Calculated properties

| crystal | system | method | remark | estimated kinetic energy of outward center-of-mass motion of escaped HfCl<sub>3</sub> for a recoil of 17.21 eV [eV] |
|---|---|---|---|---|
| chlorinated monoclinic-phase HfO<sub>2</sub>(-111), 2.3 nm⁻² terminal Cl plus 6.9 nm⁻² bridging Cl | recoil ejection of HfCl3 from the surface, outward kick normal to the surface on all of HfCl<sub>3</sub> including shared ligands, 4 Hf-O and 5 Cl-Hf bonds to the surface, Hf 2.16 Å below the highest atom, A = 1.31 nm², T = 0 K | r2SCAN molecular dynamics | not checked against measurements; may be off, as the trajectory didn't conserve energy well | 0.70 |